First-principles data

| Formula | System | Method | Shortest H_ads–Ru_surf bond distance [Å] |
|---|---|---|---|
| trimethyl(pyrrolidino)silane adsorbed on Ru(0001), with a quarter layer of O in hcp hollows (2×2) | non-dissociative adsorption, θ = 0.99 nm⁻² | rev-vdW-DF2 | 1.94 |